First-principles data

reaction C2H2* + O* → CHC* + OH* on the Mo(111) surface / r2SCAN+rVV10//rev-vdW-DF2 (remark: the same calculation in rev-vdW-DF2 missed its lab check) / activation barrier from the separately adsorbed reactants 1.26 eV
reaction CCHCHCHCHC* + O* → CCHCHCCHC* + OH* on the Ru(0001) surface / optB88-vdW//rev-vdW-DF2 (remark: the same calculation in rev-vdW-DF2 missed its lab check) / activation barrier from the separately adsorbed reactants 1.55 eV